First-principles data

Mo₂NiPt [Pmm2] by PBEsol -> DOS within ~0.2 eV of EF 0.802 states/eV per atom, average band velocity magnitude at EF 3.338 10⁵ m/s
fcc Pt, -1.2% uniaxial strain along [001] by r2SCAN -> DOS within ~0.2 eV of EF 1.758 states/eV per atom, average band velocity magnitude at EF 4.280 10⁵ m/s, ΔE vs. the undeformed cell 0.479 meV atom⁻¹, uniaxial stress (+ tensile, − compressive) -1.207 GPa
YNi₂Pb [P6₃/mmc] by LAK -> DOS within ~0.2 eV of EF 0.598 states/eV per atom
Sb₂O₂Se [Immm], at 1 GPa by rMS-RPBEl -> DOS within ~0.2 eV of EF 0.077 states/eV per atom
CoNi₂In₃ [P4/mmm] by OFR2 -> DOS within ~0.2 eV of EF 0.554 states/eV per atom, spin polarization P close to the Fermi level -9.32 %, largest single-site spin moment (m_max) 0.712 Bohr magnetons
TiFe₃Al₂ [P4/mmm], -3.6% biaxial strain in the (001) plane, other dimensions held by PBEsol -> DOS within ~0.2 eV of EF 0.935 states/eV per atom, spin polarization P close to the Fermi level -44.02 %, largest single-site spin moment (m_max) 0.825 Bohr magnetons, MAE per atom (> 0 for easy axis) 0.007 meV atom⁻¹, E_MCA/V (easy axis positive) 0.100 MJ/m³, orbital contribution to the magnetic moment of the most magnetic element 0.024 Bohr magnetons
Zr₂MoAg [P4/mmm] by PBEsol -> DOS within ~0.2 eV of EF 0.846 states/eV per atom, average band velocity magnitude at EF 3.791 10⁵ m/s
Fe4IrAl5 [P4/mmm], -1.6% biaxial strain in the (001) plane by PBEsol+SOC -> DOS within ~0.2 eV of EF 0.875 states/eV per atom, largest single-site spin moment (m_max) 0.755 Bohr magnetons, maximum absolute local orbital moment 0.045 Bohr magnetons
CuAl2-type Cr₂B, -2% biaxial strain in the (001) plane by r2SCAN+rVV10 -> DOS within ~0.2 eV of EF 0.710 states/eV per atom, ΔE vs. the undeformed cell 14.27 meV atom⁻¹, average in-plane stress (σxx + σyy)/2 (tensile > 0) -12.77 GPa
MnP-type MoAs by MS1 -> DOS within ~0.2 eV of EF 0.517 states/eV per atom
VFeCoRh [Pmmm] by PBEsol+SOC -> DOS within ~0.2 eV of EF 0.876 states/eV per atom, largest single-site spin moment (m_max) 1.567 Bohr magnetons, maximum absolute local orbital moment 0.054 Bohr magnetons
Cu₂Ge₂PBi₃ [C2] by SOGGA -> DOS within ~0.2 eV of EF 0.263 states/eV per atom
GaSnBi [I4mm] by optB88-vdW -> DOS within ~0.2 eV of EF 0.517 states/eV per atom, average band velocity magnitude at EF 10.71 10⁵ m/s
La4Ir3Ge [Pmm2], at 4.5 GPa by r2SCAN -> DOS within ~0.2 eV of EF 0.511 states/eV per atom
CuSn2 [Fm-3m] by PBEsol (remark: doubtful) -> DOS within ~0.2 eV of EF 0.479 states/eV per atom, average band velocity magnitude at EF 10.95 10⁵ m/s
HfCr2TiN2 [Pm], +0.75% shear strain between [100] and [010] by r2SCAN -> DOS within ~0.2 eV of EF 0.324 states/eV per atom, spin polarization P close to the Fermi level -28.64 %, largest single-site spin moment (m_max) 1.601 Bohr magnetons